[GGA-PBEsol] Pt2Rh2CuAl3 (space group Pmm2, no. 25), 2 + 2 superlattice: density of states within about 0.4 eV of the Fermi level = 0.297 states/eV per atom
[r²SCAN] SnGeSi2C2 (space group I-4m2), 1 + 1 superlattice: volume = 16.0 Å³/atom
[GGA-PBEsol] PrSCl (space group P4/nmm, no. 129): net moment = 0.67 μB/atom
[SevenNet-l3i5 (machine-learned potential)] CaF2-type PtAl2: bulk modulus = 129 GPa